Calculated properties

r2SCAN+rVV10 run on C20H10F8N2 [P2_1, no. 4] finished: distance to the convex hull = 333 meV/atom, E_coh = 5.25 eV atom⁻¹, ρ = 1.82 g/cc
r2SCAN run on W2Pd3Pt [Pmm2, no. 25] finished: reflectance at a wavelength of 450 nm = 57 %, reflectance at a wavelength of 550 nm = 56 %, reflectance at a wavelength of 633 nm = 57 %, reflectance at a wavelength of 650 nm = 57 %
r2SCAN+rVV10 run on TlPb2NpBr8 [P2/m, no. 10] finished: Np-site μ_spin magnitude (incl. SOC) = 3.62 μ_B, total spin magnetic moment with spin-orbit coupling = 3.88 μB per formula unit
r2SCAN run on Ba3Y2UO9 [P-3m1, no. 164] finished: calculated minimum direct band gap = 2.11 eV, calculated band gap in the presence of spin-orbit coupling = 1.97 eV
r2SCAN run on Ti4AuSiC2 [P-6m2] finished: average interband dielectric loss factor ε″ over the 800–2500 nm band = 43
r2SCAN run on Au7Sb3 [Immm] finished: closest Au–Sb contact distance = 2.76 Å, nearest-neighbour Au–Au distance = 2.78 Å
r2SCAN run on Mg2Pd2Sn [P4/mbm, no. 127] finished: Im ε_inter at ħω = 3 eV = 7.8, Im ε_inter at ħω = 5 eV = 5.1
r2SCAN run on ZrTi3Ru2 [P4/mmm] finished: σ_abs/V for a small spherical nanoparticle in water at λ = 400–700 nm = 8.9 μm²/μm³, σ_abs/V for a small spherical nanoparticle in water at λ = 700–1350 nm = 3.5 μm²/μm³
r2SCAN run on CaLa8Rh4 [C2/m, no. 12] finished: lanthanum 5d occupation number per atom = 2.1, centre of gravity of the occupied La 5d states with respect to the Fermi energy = -1.84 eV, lanthanum 4f occupation number per atom = 0.2, centre of gravity of the occupied La 4f states with respect to the Fermi energy = -2.26 eV, rhodium 4d occupation number per atom = 8.3, centre of gravity of the occupied Rh 4d states with respect to the Fermi energy = -2.92 eV
r2SCAN run on V2Ru [C2/m, no. 12] finished: mean Bader charge on vanadium atoms = 0.68 e, mean Bader charge on ruthenium atoms = -1.36 e
r2SCAN+rVV10 run on ZnIn6Sb2 [P-62m, no. 189] finished: zinc 3d occupation number per atom = 9.9, centre of gravity of the occupied Zn 3d states with respect to the Fermi energy = -7.73 eV, indium 5s occupation number per atom = 1.5, centre of gravity of the occupied In 5s states with respect to the Fermi energy = -4.47 eV, indium 5p occupation number per atom = 1.7, centre of gravity of the occupied In 5p states with respect to the Fermi energy = -3.93 eV
r2SCAN run on π-Mg3FeAl9Si5 finished: iron 3d occupation number per atom = 7.3, centre of gravity of the occupied Fe 3d states with respect to the Fermi energy = -1.93 eV, aluminum 3p occupation number per atom = 2.1, centre of gravity of the occupied Al 3p states with respect to the Fermi energy = -4.89 eV, silicon 3p occupation number per atom = 3.4, centre of gravity of the occupied Si 3p states with respect to the Fermi energy = -3.51 eV
r2SCAN run on Mg3CrN3 [P6_3/mmc, no. 194] finished: maximum local spin magnetic moment μ_spin within a sphere = 0.77 μ_B
r2SCAN run on Y6IrZn5 [Cmmm, no. 65] finished: mean atoms-in-molecules (AIM) basin volume for Y = 16.8 Å^3, mean atoms-in-molecules (AIM) basin volume for Ir = 33.3 Å^3, mean atoms-in-molecules (AIM) basin volume for Zn = 26.1 Å^3
r2SCAN run on La6Ag5Ga [Immm, no. 71] finished: Im ε_inter at ħω = 3 eV = 8.2, Im ε_inter at ħω = 5 eV = 6.2
r2SCAN+rVV10 run on GeSb2Se4 [R-3m, no. 166] finished: modulus of elasticity in shear = 26.1 GPa, Young's modulus (Y) = 64.3 GPa, Poisson coefficient = 0.23, ρ = 5.85 g/cc, K = 37.3 GPa, A^U = 1.2
r2SCAN+rVV10 run on Cs2NaYbBr6 double perovskite finished: cell volume per atom = 35 Å³ per atom
r2SCAN run on Na2Cu2PuSe4 [C2/m, no. 12] finished: copper 3d occupation number per atom = 9.7, centre of gravity of the occupied Cu 3d states with respect to the Fermi energy = -2.27 eV, plutonium 6d occupation number per atom = 2.5, plutonium 5f occupation number per atom = 5.2, centre of gravity of the occupied Pu 5f states with respect to the Fermi energy = -1.53 eV, selenium 4p occupation number per atom = 4.7
r2SCAN+rVV10 run on C7H5CuN4S [P2_1/c, no. 14] finished: rate of change of the band gap with pressure = -29.5 meV/GPa, calculated V(dE_g/dV) = 0.48 eV, calculated direct-gap volume deformation potential aV = 0.45 eV, K = 16.2 GPa
r2SCAN run on SrCuGe2 [Cmcm, no. 63] finished: magnitude of the Cu quadrupole coupling constant = 9.01 MHz, highest NQR transition frequency for Cu = 5.08 MHz
r2SCAN+rVV10 run on Ca5SnBr12 [C2/m, no. 12] finished: calculated energy band gap = 3.6 eV
r2SCAN+rVV10 run on Cs3Ag3Ta2S8 [C2, no. 5] finished: distance to the convex hull = 0.0 meV/atom, E_coh = 4.41 eV atom⁻¹, ρ = 4.72 g/cc, formation energy per atom including spin-orbit coupling = -1.086 eV atom⁻¹
r2SCAN run on TbGa3 [Pm-3m, no. 221] (remark: metallic, and in good metals electrons carry most of the heat) finished: ratio of bulk to shear moduli (K/G) = 1.74, speed of longitudinal sound waves = 4.05 km s⁻¹, vt = 2.31 km s⁻¹, average acoustic velocity = 2.57 km s⁻¹, θ_Debye = 286 K, amorphous limit of the lattice thermal conductivity = 0.67 W/(m·K)
r2SCAN run on La2Cu3Au [Fmmm, no. 69] finished: σ_abs/V for a small spherical nanoparticle in water at λ = 400–700 nm = 28 μm²/μm³, σ_abs/V for a small spherical nanoparticle in water at λ = 700–1350 nm = 3.3 μm²/μm³
r2SCAN+rVV10 run on Cs5Se2I [I4/mcm, no. 140] finished: mean atoms-in-molecules (AIM) basin volume for Cs = 41.4 Å^3, mean atoms-in-molecules (AIM) basin volume for Se = 47.8 Å^3, mean atoms-in-molecules (AIM) basin volume for I = 60.8 Å^3
r2SCAN+rVV10 run on CaSn3Te4 [I4/mmm, no. 139] finished: electron band mass = 0.16 m_0
r2SCAN run on Ca4Cu2Au5 [P2/m, no. 10] finished: Im ε_inter at ħω = 0.5 eV = 73, Im ε_inter at ħω = 0.75 eV = 31, Im ε_inter at ħω = 1 eV = 19, Im ε_inter at ħω = 1.25 eV = 15, Im ε_inter at ħω = 1.5 eV = 15, Im ε_inter at ħω = 2 eV = 12
r2SCAN run on V2Pd6Cu [Fmmm, no. 69] finished: magnitude of the Cu quadrupole coupling constant = 12.3 MHz, highest NQR transition frequency for Cu = 6.20 MHz
r2SCAN run on Mg2PdSn2 [C2/m, no. 12] finished: cell volume per atom = 22 Å³ per atom
r2SCAN run on ordered Ba0.5Sr1.5Ge [Pmc2_1, no. 26] finished: mean Bader charge on barium atoms = 1.11 e, mean Bader charge on strontium atoms = 1.26 e, mean Bader charge on germanium atoms = -2.44 e
r2SCAN run on CuMnS4 [P2_1/c, no. 14] finished: second-order elastic constant C44 = 42.3 GPa, second-order elastic constant C55 = 44.0 GPa, second-order elastic constant C66 = 44.6 GPa, second-order elastic constant C15 = 7.5 GPa, second-order elastic constant C25 = -3.1 GPa, second-order elastic constant C35 = -5.0 GPa
r2SCAN run on Ni3PdN [Pm-3m, no. 221] finished: mean Bader charge on nickel atoms = 0.53 e, mean Bader charge on palladium atoms = -0.38 e, mean Bader charge on nitrogen atoms = -1.22 e